Computed values

At the PET-OMat-S (machine-learned potential) level, CsRbNa2Cd2O4 in C2 (-2.4% biaxial strain in the (001) plane) shows a volume of 19 A^3/atom.